Formula  Theory  Interface dipole potential [eV]
CaF2(111) on top of hexagonal ZnS(0001)A [4H polytype]  r²SCAN+rVV10  -0.968